At the r²SCAN+rVV10 level, Fm-3m TbTe(100) on Pnma Cr3C2(001) shows a work of separation (WoS) of 2.11 J m⁻², a shortest film–substrate distance of 2.58 Å and a Φ(TbTe) − Φ(Cr3C2) of -1.48 eV. According to r²SCAN+rVV10, tetragonal HfO2(101) grown on chalcopyrite AgAlTe2(101) has a work of separation (WoS) of 0.61 J m⁻², a shortest film–substrate distance of 1.73 Å and an interfacial dipole shift of 0.22 eV. At the r²SCAN+rVV10 with HSE06 band edges level, orthorhombic CsO(011) on hexagonal BaAgSb(0001) shows a barrier height for holes going from CsO to BaAgSb of -2.05 eV and a barrier height for electrons going from BaAgSb to CsO of 0.82 eV. At the r²SCAN+rVV10 level, Bi(0001)/ML InSe shows an unrelaxed separation energy per unit area of 0.249 J m⁻², an out-of-plane spacing between the 2D layer and the electrode of 3.303 Å, a contact work function of 4.132 eV and a vacuum level with the sheet relative to that without it of 0.201 eV. At the r²SCAN+rVV10 with HSE06 band edges level, anatase-structured TiO2(001) with a Bi(0001) overlayer shows an electron barrier height of 0.10 eV. According to r²SCAN+rVV10, tetragonal MgF2(100) grown on tetragonal WSi2(001) (remark: this method missed its lab check) has a bulk static ε_r of the film material along the surface normal of 5.29 and an electronic contribution to the film material's bulk dielectric constant along the normal of 1.96. At the r²SCAN+rVV10 with HSE06 band edges level, trigonal Si3N4(10-10) on cubic PbSe(111) shows a barrier height for holes going from Si3N4 to PbSe of -1.66 eV. At the r²SCAN+rVV10 with HSE06 band edges level, monoclinic HfZrO4(10-2) [ferroelectric hafnia (210)] on hexagonal GaN(11-20) shows a barrier height for holes going from HfZrO4 to GaN of -1.45 eV and a barrier height for electrons going from GaN to HfZrO4 of 1.07 eV. At the r²SCAN+rVV10 with HSE06 band edges level, C2/m AlNbO4(001) on P63mc ZnO(10-10) shows a barrier height for holes going from AlNbO4 to ZnO of -1.73 eV and a barrier height for electrons going from ZnO to AlNbO4 of 0.86 eV. At the r²SCAN+rVV10 level, I41/amd NbBO4(100) on Fm-3m HfO2(111) shows a work of separation (WoS) of 1.35 J m⁻², a shortest film–substrate distance of 1.90 Å and an interfacial dipole shift of 1.05 eV. At the r²SCAN+rVV10 with HSE06 band edges level, a GaS/GeH heterobilayer (remark: this method failed a lab check: barrier for holes) shows a barrier height for holes going from GeH to GaS of 1.704 eV. At the r²SCAN level, tungsten containing dissolved antimony at 400 kelvin shows a Gibbs free energy of grain boundary segregation of -1.827 eV, a minimum segregation energy of -2.269 eV and an excess volume per solute atom of 3.407 Å³. At the a dielectric-dependent hybrid + spin-orbit coupling level, the SrSnO3/BaHf0.75Sn0.25O3 interface grown on SrSnO3(001) (remark: this method failed a lab check: barrier for electrons) shows a barrier height for electrons going from SrSnO3 to BaHf0.75Sn0.25O3 of 2.188 eV. According to r²SCAN with hybrid band edges, amorphous MgO on InAlAs2 (remark: a learned potential made the glass; this method failed its lab check) has a conduction-band offset ΔE_c (barrier for electrons) of 1.332 eV and a valence-band offset ΔE_v (barrier for holes) of 2.968 eV. When the interface of HfO2 with MoS2 is measured, the conduction band offset is 1.52 eV (HfO2's edge is the higher, monolayer MoS2). According to r²SCAN+rVV10 with HSE06 band edges, rhombohedral MoS2(0001) on cubic HfO2(111) has a barrier height for holes going from MoS2 to HfO2 of 2.23 eV and a barrier height for electrons going from HfO2 to MoS2 of -1.79 eV. At the r²SCAN with HSE06 band edges level, amorphous Al2O3 with a crystalline Mo3W metal gate, with 2 O/nm² at the interface (remark: a learned potential made the glass; doubtful) shows a hole barrier height of 3.859 eV. According to r²SCAN+rVV10, CrB-type TaB(001) grown on stannite Ag2ZnSnS4(103) (remark: this method failed a lab check: work of separation) has a work of separation (WoS) of 2.55 J m⁻². According to HSE06 + spin-orbit coupling, the ZnO/MgZnO (Mg fraction 0.3125) interface grown on GaN(10−10) (remark: this method failed a lab check: barrier for holes) has a barrier height for holes going from ZnO to Mg0.3125Zn0.6875O of 0.265 eV. At the r²SCAN+rVV10 level, C2/m Ga4GeO8(001) on F-43m InP(110) shows a work of separation (WoS) of 0.74 J m⁻², a shortest film–substrate distance of 1.66 Å and an interfacial dipole shift of 0.78 eV. According to r²SCAN, amorphous ZrO2 with a Zn3La metal gate (remark: a learned potential made the glass) has a work function Φ of the detached electrode of 2.616 eV and an unrelaxed interfacial separation energy per unit area of 2.581 J m⁻². At the r²SCAN level, S substituting for Si at the NiSi(010)/Si(001) interface (incorporated dose: 1.69x10^14 at/cm2) (remark: a nearly equal site gives another shift; an idealized interface; this method failed its lab check) shows a ΔE_seg (bulk Si → interface) of -1.55 eV, an energy to transfer the dopant from the NiSi interior to the interface of -1.20 eV, a partitioning energy (bulk NiSi minus bulk Si) of -0.35 eV and an electron Schottky barrier height shift, doped minus undoped of -0.23 eV. At the r²SCAN+rVV10 level, Fm-3m Co2FeSi(100) on P6/mmm YSi2(10-10) shows a work of separation (WoS) of 5.40 J m⁻², a shortest film–substrate distance of 2.31 Å and a Φ(Co2FeSi) − Φ(YSi2) of -0.29 eV. At the r²SCAN+rVV10 level, C2/m Al2O3(100) on Pbam PbZrO3(001) shows a work of separation (WoS) of 1.90 J m⁻², a shortest film–substrate distance of 1.87 Å and an interfacial dipole shift of 1.27 eV. According to r²SCAN+rVV10, tetragonal NbP(101) grown on cubic InP(110) has a shortest film–substrate distance of 2.50 Å and an interfacial dipole shift of 0.02 eV.